[r2SCAN+rVV10] InBr2I [C2/m]: cell volume per atom = 34.9 A^3/atom
[HSEsol] ordered PbGe0.5Sn0.5 [Pmm2]: cell volume per atom = 33.9 A^3/atom
[SG4] Ti3InN [Pm-3m], under uniaxial strain of +1.5% in the [001] direction: cell volume per atom = 14.3 A^3/atom
[DFT-LDA] InScAl3N5 [R3m], under uniaxial strain of -2.4% in the [0001] direction: cell volume per atom = 11.7 A^3/atom